Simulation summary

1. oxygen vacancy with incorporated hydrogen near the interface of amorphous SiO₂ on amorphous InGaZnO₄, model 2, in the amorphous SiO₂, 0.5 Å away from interface 2: HSE06 (remark: one site in one model; includes a wider rearrangement of the stack; the passivant doesn't stay bonded at the defect; binding against interstitial H probably comes from the glass's unlike sites, not an attraction; its depth differs with its charge; not checked against measurements) binding energy (positive if bound) relative to interstitial H 5.0 Å into the amorphous SiO2 (Fermi level at mid-gap of amorphous InGaZnO4) 0.81 eV